Simulation summary

With MACE-MPA-0 (machine-learned potential), we obtain for NaLiTaNbO6 (R3) an elastic stiffness constant C$_{44}$ of 20.21 GPa, a Γ-point frequency of the computational cell's topmost phonon branch of 769.6 cm^-1, an alloy formation enthalpy from the R3 parent compounds NaLiNb$_2$O$_6$ and NaLiTa$_2$O$_6$ of -2.263 meV atom⁻¹, a Poisson's ratio ν$_H$ in the Hill approximation of 0.291, a polycrystalline P-wave velocity of 4.811 km s⁻¹ and a polycrystalline transverse sound velocity of 2.612 km s⁻¹. In experiments on TlGaTe2 (I4/mcm), the Debye temperature is 155 K (TlSe type). With DFT-r2SCAN, we obtain for tetragonal TlGaTe$_2$ (I4/mcm) an elastic stiffness constant C$_{44}$ of 15.37 GPa, a Poisson's ratio ν$_H$ in the Hill approximation of 0.257, a polycrystalline P-wave velocity of 2.541 km s⁻¹, a polycrystalline transverse sound velocity of 1.452 km s⁻¹ and a θ$_D$ from the mean sound velocity of 151.7 K. Calculations on Ga5PAs4 (R3m) with PET-OMat-S (machine-learned potential) yield an elastic stiffness constant C$_{44}$ of 35.15 GPa, a Poisson's ratio ν$_H$ in the Hill approximation of 0.238, an empirical Vickers hardness estimate of 6.014 GPa, a polycrystalline P-wave velocity of 4.882 km s⁻¹, a polycrystalline transverse sound velocity of 2.863 km s⁻¹ and a θ$_D$ from the mean sound velocity of 331.2 K. With Stillinger-Weber (force field), we obtain for trigonal Zn$_4$S$_3$Te (P3m1) an elastic stiffness constant C$_{44}$ of 25.95 GPa, a Poisson's ratio ν$_H$ in the Hill approximation of 0.349, a polycrystalline P-wave velocity of 5.846 km s⁻¹, a polycrystalline transverse sound velocity of 2.814 km s⁻¹ and a θ$_D$ from the mean sound velocity of 335.1 K. Calculations on trigonal CoCuAl$_3$ (P3m1) with MACE-MPA-0 (machine-learned potential) yield an elastic stiffness constant C$_{44}$ of 77.42 GPa, a Poisson's ratio ν$_H$ in the Hill approximation of 0.253, a polycrystalline P-wave velocity of 7.108 km s⁻¹, a polycrystalline transverse sound velocity of 4.090 km s⁻¹ and a θ$_D$ from the mean sound velocity of 559.6 K. Calculations on hexagonal WMoS$_2$Te$_2$ (P$\bar{6}$m2) with rev-vdW-DF2 (remark: doubtful) yield an elastic stiffness constant C$_{44}$ of 20.61 GPa and a Poisson's ratio ν$_H$ in the Hill approximation of 0.302. With GFN1-xTB (tight binding), we obtain for rhombohedral Ti$_4$NbN$_5$ (R$\bar{3}$m) an elastic stiffness constant C$_{44}$ of 100.1 GPa. With MACE-MPA-0 (machine-learned potential), we obtain for rhombohedral ScZnAlO$_4$ (R3m) an elastic stiffness constant C$_{44}$ of 58.71 GPa. Calculations on trigonal Si$_3$Ge$_2$Sn (P3m1) with PET-OMat-S (machine-learned potential) yield an elastic stiffness constant C$_{44}$ of 38.33 GPa, a Poisson's ratio ν$_H$ in the Hill approximation of 0.225 and an empirical Vickers hardness estimate of 6.436 GPa. Calculations on 2H-AlP with r2SCAN+D3(BJ)-ATM yield an elastic stiffness constant C$_{44}$ of 40.88 GPa. With Stillinger-Weber (force field), we obtain for rhombohedral Hg$_2$Zn$_8$SeS$_5$Te$_4$ (R3m) an elastic stiffness constant C$_{44}$ of 22.43 GPa and a Γ-point frequency of the computational cell's topmost phonon branch of 440.8 cm^-1. Experiment gives Fe (Im-3m) a C44 of 116 GPa (bcc, 250 K), an ordered moment of 2.18 μB (for Fe, net of 3d and 4s parts, neutron diffraction), a Poisson's ratio of 0.29 (α, 298 K), a longitudinal speed of sound of 5.85 km/s (293 K, isotropic solid), a transverse speed of sound of 3224 m/s, or 3.224 km/s (293 K, soft iron) and a Debye temperature of 453 K (calorimetric, heat capacity Debye fit). With DFT-r2SCAN, we obtain for bcc Fe an elastic stiffness constant C$_{44}$ of 96.70 GPa, a largest on-site spin moment of 2.704 Bohr magnetons, a Poisson's ratio ν$_H$ in the Hill approximation of 0.340, a polycrystalline P-wave velocity of 5.752 km s⁻¹, a polycrystalline transverse sound velocity of 2.829 km s⁻¹ and a θ$_D$ from the mean sound velocity of 416.3 K.